Calculated properties

InGaZnO4 in a low-density amorphous state at 5.24 g/cm³, In atom (neighbours O at 2.09, 2.10, 2.10, 2.14 and 2.23 Å; nearest metal Zn at 2.93 Å; 3.35 Å from the defect) at interstitial H (charge 0; as H on metal; nearest metals Zn at 1.8 Å, Ga at 3.1 Å, Zn at 3.2 Å, In at 3.2 Å and In at 3.3 Å); LAK on r2SCAN geometries (remark: a learned potential made the glass; this form is never the stable one in HSE06); net s spin on the atom (in its PAW sphere): -0.001 electrons; net p spin on the atom (in its PAW sphere): -0.001 electrons; net d spin on the atom (in its PAW sphere): 0.000 electrons